Calculated properties

optB88-vdW//r²SCAN+rVV10 predicts that the reaction Hf(NMe2)4 → Hf(NMe2)3* + NMe2* (Hf(NMe2)4 = tetrakis(dimethylamido)hafnium) at a full inhibitor layer of aniline (bound by aniline → C6H6N* + H*; 1.7 per nm²), less one molecule per cell, on bare amorphous HfO2 (1.19 nm² cell) (remark: not checked against measurements; one patch of a glass that a learned potential made; other bonds change too; the reference layer relaxed to a lower form) has an adsorbed-product state energy with respect to the isolated reactants of -3.97 eV.